Simulation summary

rock-salt samarium(II) sulfide [Fm$\bar{3}$m], 4f in valence by HSE06 hybrid DFT => site-resolved spin magnetic moment of Sm 5.86 Bohr magnetons